1. Sn3VS6Se2 in No. 10: PBE+D3(BJ) cell parameter a 6.393 Å, lattice parameter b 3.581 Å, cell length c 11.53 Å, mass density 4.766 g/cc, average nearest-neighbor distance 2.522 Å, cell angle beta (conventional cell) 90.76 deg
2. YInF6 in P4/mmm, +0.75% biaxial strain in the (110) plane: DFT (PBEsol) E_strain 0.842 meV atom⁻¹, average in-plane stress (σxx + σyy)/2 (tensile > 0) 0.949 GPa